First-principles data

- Sn3GeS2Se6 (P-3m1), -1.6% biaxial strain in the (0001) plane: PBE+D3(BJ) volume 23.6 Å³/atom